SiH(NMe2)3 adsorbed on fluorinated bixbyite In2O3(111), with 3.4 bridging F per nm², molecular adsorption, coverage 0.56 nm⁻²
functional: r²SCAN+rVV10
remark: at best metastable, as a reacted form is lower in r2SCAN+rVV10; a bond of the surface opens
shortest bond from adsorbate N to surface In: 2.33 Å
shortest bond from adsorbate Si to surface F: 1.79 Å
maximum change in Si–N bond length upon adsorption: 0.162 Å
maximum change in C–N bond length upon adsorption: 0.046 Å
maximum change in Si–H bond length upon adsorption: 0.019 Å